Calculated properties

crystal	symmetry	case	theory	electron affinity [eV]
orthorhombic Sr3As2	Immm	(010) facet, 6.0 Å film	DFT-r2SCAN	2.33